Calculated properties

Q: What does rev-vdW-DF2 give for *COH → *CO + *H on the Si/Ti-terminated Ti5Si3(0001) facet (remark: this method missed its lab check; the program warned about an electronic state)?
A: The activation barrier from the adsorbed reactant is 0.30 eV.

Task: estimate the rev-vdW-DF2 result for the elementary step Ir(CH2CHCH2)(CO)3* → Ir(CO)3* + CH2CHCH2* over Ir(211) in the presence of 7.7 preadsorbed NH species per nm² (1.82 nm² cell) (remark: this method missed its lab check on clean surfaces' barriers; an adsorbed state may be short-lived; it may split as it lands; the barrier may be far too high, as the path may not begin at the reactant's lowest pose).
Answer: activation barrier from the adsorbed reactant 1.02 eV

Task: estimate the r2SCAN+rVV10//rev-vdW-DF2 result for adsorbed AlH3I → adsorbed AlH3 + adsorbed I on θ-CuAl2(101) with Al/Cu termination (remark: the same calculation in rev-vdW-DF2 missed its lab check).
Answer: activation barrier from the adsorbed reactant 0.20 eV

Task: estimate the RPBE//rev-vdW-DF2 result for the reaction Ta((CH3)3CN)(HN(CH3)2)(N(CH3)2)2(NH2)* → Ta((CH3)3CN)(N(CH3)2)2(NH2)* + HN(CH3)2* on N-terminated ε-TaN(10-11) (remark: the barrier may be too low, as DFT didn't follow the whole path; the top lies below the separated reactants or products).
Answer: activation barrier from the adsorbed reactant -0.10 eV

Task: estimate the rev-vdW-DF2 result for the surface step AlH(N(CH3)2)* → AlH* + N(CH3)2* on the Al/Ru-terminated RuAl(110) surface (remark: this method missed its lab check).
Answer: activation barrier from the adsorbed reactant 0.99 eV

Task: estimate the RPBE//rev-vdW-DF2 result for hydrogen loss from adsorbed CH3CH2OH (CH3CH2OH* → CH3CHOH* + H*) on the Ru(0001) slab carrying 1.9 preadsorbed C5H4Me groups per nm² (1.59 nm² cell) (remark: the reactant is unbound in this method, so this means little).
Answer: activation barrier from the adsorbed reactant 0.98 eV

Task: estimate the rev-vdW-DF2 result for the splitting of CH2C(CH2)NCH* into CH2C(CH2)N* and CH* on the (010) face of NiSi terminated by nickel and silicon (b the shortest axis, c the longest) (remark: this method missed its lab check; the saddle has no imaginary mode on a rigid slab).
Answer: activation barrier from the adsorbed reactant 1.15 eV

Task: estimate the rev-vdW-DF2 result for the reaction MoH2(EtCp)2* → MoH(EtCp)2* + H* on Mo(110) precovered with 9.1 H per nm² (1.75 nm² cell) (remark: this method missed its lab check on clean surfaces' barriers; an adsorbate's ring lies on the surface, and has nearly left its metal).
Answer: activation barrier from the adsorbed reactant 0.24 eV

Task: estimate the RPBE//rev-vdW-DF2 result for the surface reaction SiCl4* → SiCl3* + Cl* on silicon-terminated CoSi2(111) precovered with 1.3 iPr-amd/nm² (1.49 nm² cell, iPr-amd: N,N'-diisopropylacetamidinate) (remark: the saddle is mainly another motion than the bond's breaking; the reactant is unbound in this method, so this means little).
Answer: activation barrier from the adsorbed reactant 2.19 eV

Task: estimate the optB88-vdW//rev-vdW-DF2 result for the reaction (CH3)2NNH2* → N(CH3)2* + NH2* on Rh(111) precovered with 1.3 hfac per nm² (1.57 nm² cell, hfac: hexafluoroacetylacetonate) (remark: the same calculation in rev-vdW-DF2 missed its lab check on clean surfaces' barriers).
Answer: activation barrier from the adsorbed reactant 0.57 eV

Q: What does r2SCAN+rVV10//rev-vdW-DF2 give for the decomposition of AlH(CH3)2* to Al(CH3)2* + H* on the Al/Co termination of CoAl(110) in the presence of preadsorbed aluminum (14.3 atoms/nm²) (0.91 nm² cell) (remark: the same calculation in rev-vdW-DF2 missed its lab check on clean surfaces' barriers; it may split as it lands; the slab's lower magnetic state isn't used)?
A: The activation barrier from the adsorbed reactant is 0.24 eV.

Q: What does r2SCAN+rVV10//rev-vdW-DF2 give for SiI3* → SiI2* + I* on Si-terminated HfSi(210) (b < c < a) (remark: the same calculation in rev-vdW-DF2 missed its lab check; an adsorbate has partly split; further bonds break past the saddle)?
A: The activation barrier from the adsorbed reactant is 0.02 eV.

Q: What does RPBE//rev-vdW-DF2 give for the reaction Ni(dmap)2* → Ni(CH3N(CH3)CH2C(CH3)O)(dmap)* + H* on Al/Ni-terminated NiAl(110) precovered with 4.9 Al(CH3) per nm² (1.64 nm² cell, dmap: 1-dimethylamino-2-propoxide) (remark: the layer rearranges into a higher form than its reference, and a lower one may exist; an adsorbed state may be short-lived; the barrier may be too high, as the path starts above the reactants' lowest state; the reactant is unbound in this method, so this means little; the top lies below the separated reactants or products)?
A: The activation barrier from the adsorbed reactant is 0.94 eV.

Q: What does RPBE//rev-vdW-DF2 give for the reaction SiH3Cl* → SiH3* + Cl* on Si-terminated PtSi(011) (axes b < a < c) precovered with 17.7 Pt per nm² (1.58 nm² cell) (remark: an adsorbed state may be short-lived; it may split as it lands; the path may rise further; only an estimate, as no saddle converged; further bonds break past the saddle; the reactant is unbound in this method, so this means little)?
A: The activation barrier from the adsorbed reactant is 0.06 eV.

Q: What does r2SCAN+rVV10//rev-vdW-DF2 give for the reaction Zr(cyclo[CCHCHCHCH])Cl3* → ZrCl3* + cyclo[CCHCHCHCH]* on Si-terminated ZrSi2(021) (axes c < a < b) (remark: the same calculation in rev-vdW-DF2 missed its lab check; close to its periodic image, so may depend on the cell's size; DFT didn't follow the whole path)?
A: The activation barrier from the adsorbed reactant is 1.04 eV.

Q: What does RPBE//rev-vdW-DF2 give for the reaction Co(tmeda)Cl2* → Co(tmeda)Cl* + Cl* on Co/Si-terminated CoSi(100) precovered with 5.1 CH3 per nm² (1.56 nm² cell, tmeda: tetramethylethylenediamine) (remark: the barrier may be too high, as the path starts above the reactants' lowest state; the reactant is unbound in this method, so this means little)?
A: The activation barrier from the adsorbed reactant is 1.08 eV.

Task: estimate the rev-vdW-DF2 result for the reaction CO2* → CO* + O* on Si-terminated Mo3Si(110) precovered with 17.0 O per nm² (1.35 nm² cell) (remark: this method missed its lab check on clean surfaces' barriers; the surface itself rearranges; the layer rearranges into a lower form than its reference; an adsorbed state may be short-lived; the layer has a lower arrangement that the search missed; counts from the reactant's rearranged layer; the top may be too high, as its layer is in a higher form than the reactant's; the search may have missed a lower arrangement of the layer; may include a further rebuilding of the surface).
Answer: activation barrier from the adsorbed reactant 1.77 eV

Q: What does RPBE//rev-vdW-DF2 give for on Pt(111), the step Pt(cyclo-CCHCHCHCH)(CH3)3(a) → Pt(CH3)3(a) + cyclo-CCHCHCHCH(a) (remark: an adsorbate's ring lies on the surface, and has nearly left its metal; a pose with a barely broken bond is lower; the saddle has no imaginary mode on a rigid slab)?
A: The activation barrier from the adsorbed reactant is 0.08 eV.

Task: estimate the rev-vdW-DF2 result for dissociation of adsorbed Al(CH3)I2 into adsorbed AlI2 and CH3 on the Al-terminated (110) surface of D0₂₃ ZrAl3 (remark: this method missed its lab check).
Answer: activation barrier from the adsorbed reactant 0.06 eV and energy of the transition state relative to the gas-phase reactant -1.95 eV

Task: estimate the optB88-vdW//rev-vdW-DF2 result for the reaction Hf(CH3O)(MeCp)2* → Hf(MeCp)2* + CH3O* on Hf/N-terminated HfN(100) (remark: the same calculation in rev-vdW-DF2 missed its lab check).
Answer: activation barrier from the adsorbed reactant 1.04 eV

Q: What does rev-vdW-DF2 give for the MoO2Br2* → MoOBr2* + O* step on Si-terminated t-MoSi2(112) at a N(CH3)2 precoverage of 4.0 nm⁻² (1.24 nm² cell) (remark: this method missed its lab check on clean surfaces' barriers; the surface itself rearranges)?
A: The activation barrier from the adsorbed reactant is 0.32 eV and the energy of the transition state less that on the clean surface, both relative to the gas is 0.52 eV.

Q: What does optB88-vdW//rev-vdW-DF2 give for the reaction SiH3Cl* → SiH3* + Cl* on Si-terminated MnP-type RhSi(011) (axes b < a < c) precovered with 4.4 CH2CHCH2 per nm² (1.58 nm² cell) (remark: the same calculation in rev-vdW-DF2 missed its lab check on clean surfaces' barriers; an adsorbed state may be short-lived; the layer rearranges into a higher form than its reference, and a lower one may exist; the path may rise further; only an estimate, as no saddle converged)?
A: The activation barrier from the adsorbed reactant is 1.44 eV.